First-principles data

tetragonal Pb$_{5}$SeTe$_{4}$(110) surface in I4/mmm, 6.4 Å thick by DFT (PBE) (remark: doubtful: it includes the strain energy of another functional's geometry) -> surface energy γ 0.10 J m-2
antifluorite dirhodium phosphide(111) surface, 15.8 Å thick by DFT (PBEsol) -> surface energy γ 1.83 J m-2
Sr2MgB2O6 in C2/m, (100) surface, 3.9 Å film by PET-MAD-S 1.6 (machine-learned potential) -> surface energy γ 1.17 J m-2
beta-strontium disilicide(110) surface, 7.8 Å thick by PBE+D3 (remark: doubtful: it includes the strain energy of another functional's geometry) -> surface energy γ 0.89 J m-2
Li4SrP2 in R-3m, (10-10) surface, 6.1 Å film by PET-OMAD-S (machine-learned potential) -> surface energy γ 0.99 J m-2
Al2NP in P3m1, (11-20) surface, 5.2 Å film by DFT (PBEsol) -> surface energy γ 0.81 J m-2
orthorhombic LiC(100) surface in Immm, 9.1 Å thick by r2SCAN meta-GGA -> surface energy γ 0.58 J m-2
anatase-type SnO2 in I41/amd, (001) surface, 10.4 Å film by LAK (remark: doubtful: it includes the strain energy of another functional's geometry) -> surface energy γ 1.74 J m-2
cuprostibite (dicopper antimonide), (001) surface plane, 6.2 Å thick by DFT (PBE) -> surface energy γ 0.40 J m-2
MgO (magnesium monoxide), (001) surface plane, 16.8 Å thick by DFT (PBEsol) -> surface energy γ 1.03 J m-2; vs expt.: surface energy 1.2 J/m² (rock-salt, (001) face)
orthorhombic Ta$_{2}$NbP$_{3}$(010) surface in Amm2, 8.2 Å thick by r2SCAN meta-GGA (remark: doubtful: it includes the strain energy of another functional's geometry) -> surface energy γ 2.64 J m-2
hexagonal ReFe$_{3}$(0001) surface in P6$_{3}$/mmc, 10.0 Å thick by PET-OMat-S (machine-learned potential) -> surface energy γ 2.71 J m-2
tetragonal Lu$_{2}$Si$_{3}$N$_{4}$O$_{3}$(100) surface in P$\bar{4}$2$_{1}$m, 3.8 Å thick by MACE-MPA-0 (machine-learned potential) -> surface energy γ 1.72 J m-2
orthorhombic Si$_{3}$CSn$_{2}$(010) surface in Imm2, 17.7 Å thick by DFT (PBEsol) -> surface energy γ 1.13 J m-2
B2 TiZn in Pm-3m, (110) surface, 6.6 Å film by PET-MAD-S 1.6 (machine-learned potential) -> surface energy γ 2.05 J m-2
lautite (CuAsS) in Pnma, (001) surface, 5.4 Å film by DFT-LDA (remark: doubtful: it includes the strain energy of another functional's geometry) -> surface energy γ 1.11 J m-2